DFT results

According to rVV10, triclinic tungsten tin telluride (WSnTe4) (space group P1, triclinic) has a calculated band gap of 0.00 eV.

According to BLYP, the orthorhombic La-In compound La2In(001) surface (space group Pnma, orthorhombic) (9.8 Å film) has a calculated band gap of 0.00 eV.

At the HSE06 level, hexagonal Nb-Ni compound NbNi3 (space group P6_3/mmc, hexagonal) shows a calculated band gap of 0.00 eV.

According to MS-PBEl, a slab model of the (11-20) surface of aluminium diboride (about 8 Å thick, with Sc for the outermost Al) has a calculated band gap of 0.00 eV.